formula; space group; case; functional; remark; electron affinity (EA) [eV]; expt.
trigonal ordered CdS0.5Se0.5(11-20); P3m1; 6.4 Å thick; PBE+D3(BJ); -; 4.11; -
rhombohedral SnBiSbTe4; R3m; freestanding sheet, number of layers: 2; HSE06 hybrid DFT; doubtful; 4.25; -
orthorhombic Nb2O5(010); Pmmn; 19.3 Å thick; DFT-LDA; -; 5.14; Nb2O5 (phase not stated): electron affinity = 4.33 eV
K2Sb2HfS6; P-3; (10-10) surface, 11.7 Å film; GGA-PBE; -; 2.40; -
orthorhombic ordered Zr0.5Ti0.5O2(100); Pmn21; 3.9 Å thick; optB88-vdW; -; 3.56; -
hexagonal MoSeTe; P63mc; freestanding sheet, 1-layer-thick film; HSE06@PBE; doubtful; 3.83; -
monoclinic ordered Hf0.5Zr0.5O2(010); P21/m; 7.2 Å thick; HSE06@PBE; -; 1.66; -
TiSiC2; P63mc; (11-20) surface, 8.0 Å film; GGA-PBE; -; 3.40; -
AlN; -; (110)-cut slab, ≈11 Å thick, Al → B substitution at the outermost Al sites; HSE06@PBE; -; 4.80; -
rutile MgF2(001); P42/mnm; 4.5 Å thick; HSE06@PBE; -; 1.57; -
beta-Si3N4(0001); P63/m; 5.8 Å thick; PBE+D3(BJ); -; 3.62; Si3N4 (amorphous): electron affinity = 2.1 eV
rhombohedral Pb2CGe(11-20); R3m; 4.0 Å thick; r2SCAN+SOC; -; 4.03; -
orthorhombic MgSiN2(100); -; 5.3 Å thick; GGA-PBE; -; 2.17; -
CoBr2; -; sheet; r2SCAN meta-GGA; -; 5.21; -
tetragonal LaNbO4(001); -; 8.8 Å thick; GGA-PBE; -; 3.01; -
cubic K2PdCl6(111); Fm-3m; 23.0 Å thick; GGA-PBE; -; 5.63; -